Computed values

* Tl₂ZrSe₃ [P2₁/m, no. 11]: DFT (LDA) directionally averaged hole effective mass (harmonic mean) 0.325 m_0
* CaY₂Se₄ [Imma, no. 74]: DFT (r2SCAN) directionally averaged hole effective mass (harmonic mean) 0.695 m_0
* Rb₂ZrCl₂I₄ [C2/m, no. 12]: sX-LDA (remark: doubtful) directionally averaged hole effective mass (harmonic mean) 1.266 m_0
* K₂AuIBr₄ [C2/m, no. 12]: DFT-PBEsol (remark: doubtful) directionally averaged hole effective mass (harmonic mean) 0.130 m_0
* TlKS [Pnma, no. 62]: optB88-vdW (remark: doubtful: it relaxed to a cell whose proportions differ from the given one's by over 8%) directionally averaged hole effective mass (harmonic mean) 2.198 m_0
* Ga₆P₅Sb [Cm, no. 8]: DFT-PBEsol directionally averaged hole effective mass (harmonic mean) 0.185 m_0, polycrystalline shear modulus in the Voigt-Reuss-Hill approximation 46.80 GPa, Young's modulus E in the Hill approximation 115.4 GPa, Poisson's ratio from the Hill-averaged bulk and shear moduli 0.233, Vickers hardness (empirical model) 7.067 GPa
* SbIn₃S₆ [P2₁/m, no. 11]: DFT (r2SCAN) directionally averaged hole effective mass (harmonic mean) 2.787 m_0
* Li₂TeCl₆ [P3̄1m, no. 162]: rVV10 directionally averaged hole effective mass (harmonic mean) 1.473 m_0, polycrystalline shear modulus in the Voigt-Reuss-Hill approximation 9.74 GPa, Young's modulus E in the Hill approximation 24.84 GPa, C11 45.28 GPa, C12 13.69 GPa